one Y atom on free-standing monolayer 1H-MoSe2 with two neighbouring empty Se columns, where it lands | r²SCAN+rVV10 | net Bader charge of Y 1.63 e | Hirshfeld moment on Y 0.01 μ_B | spin moment of the whole cell (N↑ − N↓) 1 μ_B | shortest yttrium–molybdenum distance 2.81 angstrom | shortest yttrium–selenium distance 2.83 angstrom
W (Pm-3n), migration of the silver interstitial | RPBE on r²SCAN geometries (remark: not checked against measurements; activation energies built on it missed their lab check) | activation energy for migration in three dimensions 0.44 eV
acid hydrolysis of the Ti–O bond in the TiO2 cluster model Ti(OH)F2-OTi(OH)3 by aqueous H3O⁺, 3 further explicit waters, etchant at 1 mol/L, hydrolysis | r²SCAN-D4/SMD//B3LYP-D4 (remark: this method missed its lab check; the change with temperature is unreliable; the metal has fewer neighbors than in many solids, so may react far more easily than its film; the metal may hold too few waters; ωB97M-V's barriers on metals are below measured ones; forms with a further bridge, which can be much lower, were left out) | log₁₀(k_TST/s⁻¹) per bond (80 °C, [etchant] = 1 M) 5.8 | log₁₀(k_TST/s⁻¹) per bond (160 °C, [etchant] = 1 M) 7.2
GaAlAs2 (P-4m2) with C on 1.56% of the As sites (3.4×10²⁰ cm⁻³), ordered alloy, periodic array of neutral dopants, at the undoped r2SCAN lattice, no spin-orbit coupling | r²SCAN (remark: not checked against measurements) | calculated undoped host band gap 1.448 eV
a shorted capacitor of wurtzite Al0.67Sc0.33N (0001) between Mo(110) electrodes, 8 cation planes thick, ordered alloy with zigzag chains of the rarer cation, at +2% biaxial strain, bcc Mo strained to fit the film, abrupt single-domain model, at the interface that the polarization points away from | r²SCAN+rVV10 (remark: not checked against measurements; the electrode is strained by up to 5.7%) | Sc(film)–Mo(electrode) contacts per unit interface area 13.9 per nm² | d_min(Sc_film–Mo_electrode) 2.69 angstrom | mean contact distance d(Sc_film–Mo_electrode) 3.22 angstrom
interfacial diffusion of Mo at the Ru(0001)/TiN(111) coincidence interface with Ti-terminated TiN, matched at 16:13 surface cells, rotated by 13.9°, TiN strained by 0.3% and 0.3% | RPBE (remark: the same calculation in r2SCAN missed its lab check; an idealized interface) | segregation energy, E_seg, with respect to the most stable bulk site in Ru (negative for attraction) -0.09 eV
amorphous Ga-Zn mixed oxide with a molar Ga-to-Zn ratio of 5:1, O atom (bonded to 3 Ga; 3.74 Å from the defect) at interstitial H (charge -1; as a hydroxyl; nearest metals Zn at 2.5 Å, Ga at 2.5 Å, Ga at 2.5 Å, Ga at 2.6 Å and Ga at 2.8 Å) | LAK on r²SCAN geometries (remark: such values missed their lab check; a learned potential made the glass; metals trap two of the electrons; includes a lasting rearrangement of the glass) | ¹⁷O NMR quadrupolar coupling parameter C_Q 5.21 MHz
4H-SiC (P63mc), B on Si's site next to P on Si's site, 4H polytype, charge 0, Cs symmetry, local vibrational mode: the 2nd highest of 3 found about its light atoms, in a phonon gap | RPBE at r²SCAN's lattice (remark: its lab check passed, but had no case like this; the defect has a further local mode, which wasn't calculated) | ν_harm 715 cm⁻¹
adsorbed Ti monomer on Pt(111) stretched biaxially by 3% | GGA-PBEsol | energy change on swapping places with a surface atom -0.342 eV
gas-phase abstraction Ru(MeCp)2 + OH → Ru(cyclo[C(CH2)CHCHCHCH])(MeCp) + H2O | ωB97X-D3(BJ) | entropy of the doublet transition state relative to the separated reactants at 298 K and 1 bar -139.2 J/(mol K) | vibrational zero-point component of Δ‡H on the doublet PES referenced to the separated reactants -3.1 kJ mol⁻¹
amorphous multicomponent oxide with In, Ga and Zn cations in a mole ratio of 5:1:6, O atom (bonded to 2 In and 1 Zn; 3.39 Å from the defect) at interstitial H (charge -1; as a hydroxyl; nearest metals Zn at 2.3 Å, Zn at 2.6 Å, In at 2.7 Å, In at 2.9 Å and In at 2.9 Å) | r²SCAN (remark: not checked against measurements; a learned potential made the glass; it may ionize in a larger cell; metals trap two of the electrons, and in HSE06 such forms are almost never as stable as charge +1; includes a lasting rearrangement of the glass; without the cell's charged background, about 0.2 eV higher per unit of positive charge; with the core hole its sign may differ) | initial-state O 1s core-level binding energy shift relative to the O average in the defect-free film -0.21 eV | initial-state O 1s core-level shift (CLS) from the same atom's binding energy in the pristine structure 0.20 eV
amorphous In-Ga-Zn oxide (In:Ga:Zn = 1:3:6), Zn atom (with a share of the trapped electrons; neighbours O at 1.94, 1.96 and 2.09 Å; nearest metal Ga at 2.43 Å; 4.21 Å from the defect) at interstitial H (charge -1; as a hydroxyl; nearest metals Ga at 2.5 Å, Zn at 2.5 Å, In at 3.0 Å, In at 3.0 Å and Ga at 3.0 Å) | LAK ΔSCF on r²SCAN geometries (remark: not checked against measurements; a learned potential made the glass; it may ionize in a larger cell; metals trap two of the electrons, and in HSE06 such forms are almost never as stable as charge +1; without the cell's charged background, about 0.2 eV higher per unit of positive charge) | Zn 2p binding energy relative to the average for zinc in the defect-free film -0.53 eV
a free-standing (010) film of 8 cation layers cut from polar orthorhombic (Pca21) Hf0.5Zr0.5O2, polar axis c, Hf and Zr in alternate planes, with 2 H2O taken up on each face per 27 Å² cell | r²SCAN+rVV10 (remark: this method missed its lab check) | surface energy (mean of both faces, relative to the crystal and free H2O at 0 K) -0.1 J/m2 | average adsorption energy E_ads per H2O molecule, referenced to the clean slab (negative if favourable) -1.935 eV
a free-standing (110) film of 4 cation layers cut from α-PbO2-type (Pbcn) TiO2, indexed on a 4.5 × 5.5 × 4.9 Å cell, with 2 HF taken up on each face per 35 Å² cell | one-shot HSE06 on r²SCAN+rVV10 orbitals and geometries (remark: not checked against measurements; sensitive to the arrangement of H; one-shot gaps come out too wide in this compound; the k-mesh can miss a band edge) | Eea relative to the bulk conduction-band edge (mean of both sides) 4.17 eV
NiAl (Pm-3m), (110) cleavage through a layer of substitutional Al on Ni sites, 2.16 Al per nm² or 1 per 4 primitive cells of the plane, neutral cell, cut between atomic planes 2.02 Å apart, with Ni and Al outermost on both sides | r²SCAN+rVV10 on r²SCAN geometries (remark: not checked against measurements) | rigid ΔW_sep per Al atom (doped minus pure crystal) -0.92 eV | critical stress σc for rigid cleavage, estimated at the r²SCAN peak-stress opening 27.6 GPa | relative change in maximum cleavage stress with respect to the pristine crystal, estimated at the separation where the r²SCAN traction peaks -5.0 %
pristine m-ZrO2(-111), ordered monolayer of C6H6O (R-OH → RO* + H*, R = phenyl, H* on a surface anion), 2.25 molecules per nm², 1 per cell | BEEF-vdW on rev-vdW-DF2 geometries (remark: not checked against measurements) | energy of reaction per attached molecule starting from the unfunctionalised substrate and the gas (negative if downhill) -1.49 eV